Calculated properties

r²SCAN run on Mo3Ni in Pm-3n finished: phonon-limited resistivity at 300 K = 57 μΩ cm